Calculated properties

| compound | symmetry | case | theory | remark | energy relative to the P42/mnm phase [meV/atom] |
|---|---|---|---|---|---|
| zincite (zinc oxide) | - | - | PET-OMAD-S (machine-learned potential) | - | -31.57 |
| hcp Ta | P63/mmc | - | EAM (force field) | - | 100.7 |
| nickel bromide | P-3m1, no. 164 | octahedral 1T input geometry | LDA (VWN) | doubtful: it includes the strain energy of another functional's geometry | 0.610 |
| WS2 | P21/c | - | DFT (PBE) | doubtful: it includes the strain energy of another functional's geometry | -106.0 |
| wurtzite BeO | P63mc | - | r2SCAN meta-GGA | doubtful: it includes the strain energy of another functional's geometry | -16.59 |
| magnesium oxide | P6_3/mmc, no. 194 | - | DFT-LDA | - | 470.7 |
| vanadium disulfide | Pbcn, no. 60 | - | DFT-LDA | doubtful: it includes the strain energy of another functional's geometry | -66.46 |